Simulation summary

ωB97M-V//ωB97X-D3(BJ) predicts that gaseous Mo((CH3)3CNH)F4 has a 2S+1 (ground state) of 2.

ωB97M-V//ωB97X-D3(BJ) gives gaseous Ir(CH3NC(CH3)NCH2)(CO)2 a 2S+1 (ground state) of 2.

ωB97M-V//ωB97X-D3(BJ) predicts that gaseous Ir(CH3O)2F4 has a 2S+1 (ground state) of 4.

ωB97M-V//ωB97X-D3(BJ) gives gaseous Cu(acac)(PMe3)⁺ (cation of: (acetylacetonato)(trimethylphosphine)copper) a lowest-energy spin multiplicity of 2.

ωB97M-V//ωB97X-D3(BJ) gives gaseous WH2(CH3C(O)O)Cp a 2S+1 (ground state) of 1.

ωB97M-V//ωB97X-D3(BJ) predicts that gaseous Ni(SiCl3)Cl has a 2S+1 (ground state) of 1.

ωB97M-V//ωB97X-D3(BJ) predicts that gaseous RhCp(NCMe)⁺ (rearranged, cation of: (acetonitrile)(cyclopentadienyl)rhodium) has a lowest-energy spin multiplicity of 2.

ωB97M-V//ωB97X-D3(BJ) predicts that gaseous Mo(SiH2ClO)Cl4 has a 2S+1 (ground state) of 2.

ωB97M-V//ωB97X-D3(BJ) gives gaseous Mo(CH3N(CH3)NH)F4 a 2S+1 (ground state) of 2.

ωB97M-V//ωB97X-D3(BJ) gives gaseous Mo(CH3O)CpCl2 a 2S+1 (ground state) of 3.

ωB97M-V//ωB97X-D3(BJ) predicts that gaseous Ni(OH)(hfac)⁻ (anion of: (hexafluoroacetylacetonato)(hydroxo)nickel) has a lowest-energy spin multiplicity of 2.

ωB97M-V//ωB97X-D3(BJ) predicts that gaseous Pd(NH2)(hfac) (name: amido(hexafluoroacetylacetonato)palladium) has a lowest-energy spin multiplicity of 1.